At the r²SCAN level, monoclinic CuGa2S3Br [Cm] shows a calculated band gap of 1.26 eV. At the r²SCAN level, La2YPd2 [P4/mbm] shows a density of 7.27 g/cm³, an energy above competing phases of 43 meV/atom, a cohesive energy of 4.71 eV/atom and a states at Fermi level of 0.98 per eV per atom. At the a learned potential, harmonic, on a structure that the potential relaxed and DFT didn't level, monoclinic SI2Cl2 [C2/c] shows a lowest optical phonon at Γ (negative if imaginary) by a learned potential of 14 cm⁻¹, a highest phonon at Γ without the LO shift by a learned potential of 527 cm⁻¹, a lowest phonon among the waves that double the cell (negative if imaginary) by a learned potential of 9 cm⁻¹, a most imaginary phonon (negative, or 0 if there is none) by a learned potential of -14 cm⁻¹ and a top of the phonon spectrum by a learned potential of 530 cm⁻¹. According to r2SCAN, of the electrons alone, at long wavelengths, monoclinic Cs2PoSeS [C2/m] has a refractive index of 2.447 and a birefringence of 1.048. At the r²SCAN level, tetragonal Zr4ZnP [P4/mcc] shows a net moment of 0.00 μB per atom. According to r2SCAN+rVV10, rhombohedral RbSmSe2 [R-3m] (remark: 4f moments left out) has a net moment of 0.00 μB per atom. According to r²SCAN, Rb2LiYBr6 elpasolite has an electronic permittivity by r2SCAN of 3.01. According to Boltzmann equation in PET-MAD, on a structure that the potential relaxed and DFT didn't, rhombohedral Ba2YBiO6 [R-3] (temperature: 300) has a share of the lattice thermal conductivity that is tunnelling between modes at 300 K by the Boltzmann equation in a learned potential of 16 %, a share of the heat-carrying phonons' scattering that is by four-phonon collisions at 300 K by the Boltzmann equation in a learned potential of 17 % and a free path beyond which half of the heat is carried at 300 K by the Boltzmann equation in a learned potential of 4.2 nm.